Simulation summary

formula	symmetry	case	functional	remark	result
VInF3(110)	C2/m	11.1 Å slab	PBEsol+DMFT	-	largest lasting moment of a d shell in the paramagnet 2.944 μB; largest instantaneous moment of a d shell 2.997 μB
delafossite PdCoO2	-	Lu on the Pd site (LuPd), substituted fraction x = 1/7	PBEsol+DMFT	-	largest lasting moment of a d shell in the paramagnet 0.136 μB; largest instantaneous moment of a d shell 1.019 μB
FePS	P21/c	-	PBEsol+DMFT	-	largest lasting moment of a d shell in the paramagnet 0.000 μB; largest instantaneous moment of a d shell 1.570 μB
Fe7Co	Pmmm	Al on the Co site (AlCo), substituted fraction x = 1/4	PBEsol+DMFT	-	largest lasting moment of a d shell in the paramagnet 1.790 μB; largest instantaneous moment of a d shell 2.347 μB
V3Si	Fm-3m	-	PBEsol+DMFT	-	largest lasting moment of a d shell in the paramagnet 0.407 μB; largest instantaneous moment of a d shell 1.923 μB; mass enhancement of the quasiparticles 1.381
RhPtNi2(110)	P4mm	7.5 Å slab	PBEsol+DMFT	-	largest lasting moment of a d shell in the paramagnet 0.505 μB; largest instantaneous moment of a d shell 1.299 μB; mass enhancement of the quasiparticles 1.842
manganese diantimonide (MnSb2)	Pa-3	(001) slab, 12.9 Å slab	PBEsol+DMFT	-	largest lasting moment of a d shell in the paramagnet 2.836 μB; largest instantaneous moment of a d shell 3.138 μB
Sr2CoGe2O7	P-421m	Ga substituting for Co, 1 in 4	PBEsol+DMFT	-	largest lasting moment of a d shell in the paramagnet 2.874 μB; largest instantaneous moment of a d shell 2.898 μB
AgNi2AsO6	R3	Zn on the Ag site (ZnAg), substituted fraction x = 1/4	PBEsol+DMFT	-	largest lasting moment of a d shell in the paramagnet 1.839 μB; largest instantaneous moment of a d shell 1.891 μB
Ir3Co5	I4/mmm	-	PBEsol+DMFT	-	largest lasting moment of a d shell in the paramagnet 0.816 μB; largest instantaneous moment of a d shell 1.657 μB
Mg2MnSe3	Cm	-	PBEsol+DMFT	not the ground state	largest lasting moment of a d shell in the paramagnet 4.828 μB; largest instantaneous moment of a d shell 4.845 μB
La2Ru3Co	R-3m	-	PBEsol+DMFT	-	largest lasting moment of a d shell in the paramagnet 0.636 μB; largest instantaneous moment of a d shell 1.575 μB
vanadium diselenide (VSe2)	Cmce	atomically thin sheet, 2 monolayers	PBEsol+DMFT	-	largest lasting moment of a d shell in the paramagnet 0.663 μB; largest instantaneous moment of a d shell 1.888 μB; mass enhancement of the quasiparticles 1.720
GdRuO4	P21/c	-	PBEsol+DMFT	not the ground state	largest lasting moment of a d shell in the paramagnet 1.330 μB; largest instantaneous moment of a d shell 2.068 μB
Ti3Cu3S8	R-3m	neutral Ti antisite on the Cu site (TiCu) (4-fold site), supercell size: 28 atoms	PBEsol+DMFT	-	largest lasting moment of a d shell in the paramagnet 0.157 μB; largest instantaneous moment of a d shell 1.472 μB
CoGe	R-3m	-	PBEsol+DMFT	-	largest lasting moment of a d shell in the paramagnet 0.367 μB; largest instantaneous moment of a d shell 1.387 μB; mass enhancement of the quasiparticles 1.598